First-principles data

When GaIn4As3Sb2 (space group R3m, no. 160) is calculated with PET-OMat-S (machine-learned potential), the Voigt–Reuss–Hill shear modulus is 22.92 GPa, the Young's modulus E in the Hill approximation is 58.57 GPa, the stiffness matrix element C11 is 78.58 GPa, the stiffness matrix element C12 is 29.03 GPa, the stiffness matrix element C13 is 23.21 GPa and the stiffness matrix element C33 is 87.04 GPa. We ran DFT (PBEsol) on BaAgZn2 (space group R-3m, no. 166) and found that its cell volume per atom is 24.6 Å^3/atom. When Cu4SnGeS6 (space group Cm, no. 8) (biaxially strained by +1% in the (100) plane) is calculated with r2SCAN meta-GGA (remark: without LO-TO splitting), the top zone-centre optical mode is 368 cm⁻¹. When Sc2YAl2N5 (space group R3m, no. 160) (biaxially strained by -1.5% in the (0001) plane) is calculated with PET-OMat-S+D3(BJ) (machine-learned potential), the lowest zone-center optical phonon frequency (negative if imaginary) is 114.5 cm⁻¹. When Hf3NbC2N2 (space group Pmm2, no. 25) is calculated with HSE06 hybrid DFT, the computed E_gap is 0.00 eV. When Ba3La4Se9 (space group R3, no. 146) is calculated with SevenNet-l3i5 (machine-learned potential), the stiffness matrix element C44 is 13.87 GPa, the ν_VRH is 0.375, the polycrystalline longitudinal sound velocity is 3.347 km/s, the polycrystalline transverse sound velocity is 1.498 km/s and the θ_D from the mean sound velocity is 151.7 K. When ScPtPd2 (space group P4/mmm, no. 123) is calculated with DFT (PBEsol), the lowest zone-center optical phonon frequency (negative if imaginary) is 130.3 cm⁻¹, the phonon resistivity ρ_ph perpendicular to c at T = 300 K is 14.83 μΩ-cm, the phonon-limited resistivity along the c axis at 300 K is 10.94 μΩ-cm, the λ_e-ph is 0.271 and the electronic mean free path ℓ at 300 K is 11.63 nm. When RbTlSn2Cl6 (space group R3, no. 146) is calculated with r2SCAN meta-GGA (remark: doubtful: it relaxed to a cell whose proportions differ from the given one's by over 8%; without LO-TO splitting), the top zone-centre optical mode is 271 cm⁻¹. When TaAl (space group Cmmm, no. 65) is calculated with PET-OMAD-S (machine-learned potential) (remark: doubtful), the Voigt–Reuss–Hill shear modulus is 53.10 GPa, the Young's modulus E in the Hill approximation is 143.3 GPa, the ν_VRH is 0.350, the polycrystalline longitudinal sound velocity is 4.660 km/s, the polycrystalline transverse sound velocity is 2.240 km/s and the θ_D from the mean sound velocity is 295.6 K. When MgMoN2 (space group P63/mmc, no. 194) (at 3 GPa) is calculated with DFT (PBEsol) (remark: without LO-TO splitting), the top zone-centre optical mode is 791 cm⁻¹. When MgHgS2 (space group R-3m) (-0.5% biaxial strain in the (0001) plane) is calculated with DFT (PBEsol) (remark: without LO-TO splitting), the top zone-centre optical mode is 383 cm⁻¹. When B8 barium monoxide (under uniaxial strain of +2.4% in the [1-100] direction, other dimensions fixed) is calculated with SG4, the E(ε) − E(0) is 3.476 meV atom⁻¹ and the uniaxial stress σ (positive in tension) is 2.555 GPa. When Zr3Ti3Ge2P (space group P-62m, no. 189) is calculated with r2SCAN+SOC, the density of states within about 0.2 eV of the Fermi energy is 0.325 states/eV per atom. We ran HSE06 hybrid DFT on Ga2AlB3N2P4 (space group Cm) and found that its d_min(Al–first shell) is 2.205 Å and its longest center-to-vertex distance in the Al coordination polyhedron is 2.253 Å. We ran DFT (PBEsol) on Na2SiSeO6 (space group R3, no. 146) and found that its computed E_gap is 2.86 eV. We ran r2SCAN meta-GGA on MgAg2SiS4 (space group I-42m, no. 121) and found that its cell volume per atom is 21.6 Å^3/atom.